First-principles data

Calculations on NaInSnO4 (Pnma, No. 62) with r²SCAN+rVV10 yield an electron effective mass m* of 0.28 m_0.
With r2SCAN, we obtain for BaPb(BO3)2 (R-3) an electron effective mass m* of 0.96 m_0.
With r²SCAN+rVV10, we obtain for CdTh(AsO4)2 (I-4m2, No. 119) an electron effective mass m* of 0.41 m_0.
With r²SCAN+rVV10, we obtain for Na2SnCl6 (R-3, No. 148) an electron effective mass m* of 1.42 m_0.